Calculated properties

When BiInTe$_{2}$ [No. 160] is calculated with DFT-r2SCAN, the net magnetization is 0.00 μB per atom.
We ran DFT-r2SCAN on CaAl$_{3}$ [No. 221] and found that its V/N is 19.6 A^3/atom.
When the (210) face of Ra$_{2}$Pb [No. 62] is calculated with DFT-r2SCAN, the surface energy is 0.44 J/m².
When Cs$_{4}$KTlTi$_{2}$O$_{7}$ [No. 4] is calculated with DFT-r2SCAN, the net magnetization is 0.00 μB per atom.
When Cd2SnSiP4 [I-4] is calculated with r²SCANh, the theoretical band-gap energy is 2.11 eV.
We ran r²SCAN+U on SrCaV4O8 [C2] and found that its calculated density is 4.99 g/cm^3 and its formation energy ΔE$_{cp}$ relative to the most competing phases is 21 meV/atom.
We ran DFT-r2SCAN on ZnBe$_{3}$Te$_{4}$ [No. 121] and found that its net magnetization is 0.00 μB per atom.
We ran DFT-r2SCAN on the (01$\bar{1}$2) face of CdNi$_{2}$O$_{4}$ [No. 166] and found that its surface energy is 1.02 J/m².
When barium oxide [No. 194] is calculated with DFT-r2SCAN, the V/N is 24.9 A^3/atom.
We ran DFT-PBEsol on TaW$_{3}$ [No. 123] and found that its bulk modulus K is 295 GPa.
When Sn$_{3}$As$_{4}$ [No. 215] (temperature: 300) is calculated with r²SCAN+rVV10, the κ$_{L}$ along the highest-κ direction at 300 K (r2SCAN, BTE) is 9.51 W m-1 K-1, the average lattice thermal conductivity κ$_{L}$ at 300 K without isotope scattering (Boltzmann transport equation, r2SCAN) is 9.87 W m-1 K-1, the proportion of heat-carrying phonon scattering due to four-phonon interactions in an r2SCAN BTE calculation at 300 K is 9.0 %, the phonon mean free path at which the normalized cumulative κ$_{L}$ reaches 0.5 (BTE with r2SCAN, T = 300 K) is 63.9 nm, the lattice thermal conductivity κ$_{a}$ at 300 K from r2SCAN BTE calculations is 9.51 W m-1 K-1 and the lattice thermal cond. κ$_{latt}$ ∥ b (T = 300 K, r2SCAN, Boltzmann eq.) is 9.51 W m-1 K-1.
We ran DFT-HSE06 on MgBi$_{2}$ [No. 98] and found that its theoretical direct band gap is 0.63 eV.
We ran r²SCAN+rVV10 on ordered Mg$_{0.25}$Hg$_{0.5}$Cd$_{0.25}$Se [No. 121] and found that its formation energy per atom is -0.65 eV/atom.
We ran r²SCAN+rVV10 on K$_{2}$Mg$_{3}$Te$_{4}$ [No. 21] and found that its bulk modulus K is 21 GPa.
When HgBS [No. 164] is calculated with r²SCAN+rVV10, from the Fermi surface, the average plasma frequency is 3.42 eV.
When MgCuBe$_{4}$ [No. 216] is calculated with phonons alone in PBEsol, at 300 K, the electron mean free path at 300 K is 11.6 nm.